DFT results

[r2SCAN] HfRhNiCu [Pmmm], +1.6% biaxial strain in the (001) plane: first-shell Cu bond distance (max.) = 2.770 Å, perpendicular strain ε_⊥ along the (001) normal = -1.682 %
[r2SCAN] chalcostibite CuSbS2 [Pnma], at 8 GPa: first-shell Cu bond distance (max.) = 2.253 Å, (V − V_0)/V_0 = -10.74 %
[r2SCAN] Cu3Ni3Sn2 [Fmmm, #69], (100)-plane biaxial strain: +1.5%: first-shell Cu bond distance (max.) = 2.728 Å, perpendicular strain ε_⊥ along the (100) normal = -2.175 %
[PBEsol] TiIrCu [Cmcm, #63], P = 7.5 GPa: first-shell Cu bond distance (max.) = 3.082 Å, (V − V_0)/V_0 = -3.488 %
[r2SCAN] YCuSnSe2S [Cc], +1.2% biaxial strain in the (100) plane: first-shell Cu bond distance (max.) = 2.603 Å, perpendicular strain ε_⊥ along the (100) normal = -0.566 %
[r2SCAN] Sr2CuO3 [Immm, #71], +2% uniaxial deformation along [001]: first-shell Cu bond distance (max.) = 1.968 Å, mean transverse normal strain = -0.550 %
[r2SCAN+D3(BJ)] CuAlCOCl4 [P-1, #2], -1% uniaxial deformation along [100]: first-shell Cu bond distance (max.) = 1.800 Å, mean transverse normal strain = 0.356 %
[PBEsol] CuCrO2 [Cmcm, #63], -3% uniaxial deformation along [100]: first-shell Cu bond distance (max.) = 1.838 Å, mean transverse normal strain = 0.638 %
[PBEsol] CuSn4 [Ccce, #68], -2% uniaxial deformation along [010]: first-shell Cu bond distance (max.) = 2.775 Å, mean transverse normal strain = 0.622 %
[r2SCAN] Cu2HgSnSe2Te2 [Fmm2, #42], +1% uniaxial deformation along [010]: first-shell Cu bond distance (max.) = 2.565 Å, mean transverse normal strain = -0.329 %
[r2SCAN] Cu5Ga [Cmmm, #65], (001)-plane biaxial strain: +2%: first-shell Cu bond distance (max.) = 2.624 Å, perpendicular strain ε_⊥ along the (001) normal = -2.863 %
[r2SCAN] Cu3Ti-type Cu3Sn, [010], [100] shear strain component = +1.5% (remark: doubtful: two programs disagree under PBEsol): first-shell Cu bond distance (max.) = 2.961 Å
[r2SCAN] Cu3AgIn [Cm, #8], P = 5 GPa: first-shell Cu bond distance (max.) = 2.951 Å, (V − V_0)/V_0 = -3.662 %
[r2SCAN] CuNiO2 [C2/m, #12], (001)-plane biaxial strain: +0.5% (remark: doubtful): first-shell Cu bond distance (max.) = 1.967 Å, perpendicular strain ε_⊥ along the (001) normal = -0.432 %
[r2SCAN] Cu2CdSnSSe3 [Cm, #8], +1% uniaxial deformation along [010]: first-shell Cu bond distance (max.) = 2.457 Å, mean transverse normal strain = -0.329 %
[HSE06] Ba2CuNiO4 [C2/m, #12], (001)-plane biaxial strain: -3%: first-shell Cu bond distance (max.) = 1.944 Å, perpendicular strain ε_⊥ along the (001) normal = 1.906 %
[r2SCAN] BaYCuS3 [Cmcm, #63]: first-shell Cu bond distance (max.) = 2.400 Å
[r2SCAN] Nb3CuAu2Zn6 [Cmmm], -1.2% uniaxial strain along [010]: first-shell Cu bond distance (max.) = 2.772 Å, mean transverse normal strain = 0.511 %